First-principles data

1. gaseous B(OMe)3, name: trimethoxyborane: ωB97X-D3(BJ) central atom–ligand distance d(B–O) 1.368 Å, θ(O–B–O) 120 deg
2. the reactant complex of the gas-phase ligand exchange Rh(C2H4)2(acac) + BH3 → RhH(C2H4)2 + BH2OC(CH3)(CHC(CH3)(O)), singlet; acac: acetylacetonate: ωB97X-D3(BJ) r(B–O) for the bond made in the reaction 3.03 Å, Mayer bond order for the boron–oxygen bond established in the course of the reaction 0.00
3. aqueous [B(OH)3-OSiH3]⁻, bond at the dash intact, prior to any attack: B3LYP-D4/C-PCM (remark: continuum solvation is poor at so high a charge) B–O(leaving group) distance 1.493 Å
4. intermediate in the aqueous cleavage of the B-O bond of BF2-OSi(OH)3 (a cluster model of borosilicate glass) by HF2⁻, 3 further explicit waters, etchant at 1 mol/L, associative path; at this point: adduct: B3LYP-D4/C-PCM B–O(leaving group) distance 1.443 Å